molybdenum(III) bromide (MoBr$_3$) (space group P6$_3$/mcm, #193) | r²SCAN+U+rVV10 | incompressibility: 14 GPa